First-principles data

With r²SCAN, we obtain for Ni on the Mo site at the coincidence interface between tetragonal MoSi$_2$(110) and Ti-terminated TiN(111) (solute coverage 1 atom per 0.71 nm², 4:9 coincidence cell, 0.1° rotation, TiN strained 0.9% and 0.6%) (remark: not checked against measurements; an idealized interface, with no sites tried inside the TiN; the conductor would break within itself first) an impurity segregation energy to the cleaved TiN face from substitutional solution in bulk MoSi$_2$ (negative favours segregation) of -0.44 eV. Calculations on C substituting for Si at the coincidence interface of tetragonal MoSi2(110) with N-terminated wurtzite AlN(000-1) (one solute atom per 0.71 nm², matched at 4:9 surface cells, rotated by 0.1°, AlN strained by -2.8% and -3.1%) with r²SCAN (remark: not checked against measurements; an idealized interface, with no sites tried inside the AlN; the conductor would break within itself first; the fracture surfaces are metastable) yield a free-surface segregation energy from a substitutional site in bulk MoSi$_2$ (negative if bound), solute on the MoSi$_2$ fracture surface of -3.00 eV. With r²SCAN, we obtain for substitutional Al on an Mo site at the coincidence interface between tetragonal MoSi$_2$(110) and Ru(0001) (1 solute per 1.24 nm², 7:19 surface unit cell match, twist angle 4.2°, Ru strain 1.6% and 1.3%) (remark: not checked against measurements; an idealized interface, with no sites tried inside the Ru; a lower structure may exist; a lower, rearranged form isn't counted; the conductor would break within itself first) a free-surface segregation energy from a substitutional site in bulk MoSi$_2$ (negative if bound), solute on the MoSi$_2$ fracture surface of -3.26 eV.